HISS gives Ir substituting for Hf (Ir_Hf) in monoclinic hafnium(IV) oxide (P2_1/c) (total spin moment of 0 μB in the -1 charge state and 1 μB in the -2 charge state) (remark: a lower electronic state was found; one charge is never the lowest (negative U); the host also self-traps holes; such values missed their lab check) a vertical emission energy for radiative hole capture at charge state -2 of 2.12 eV.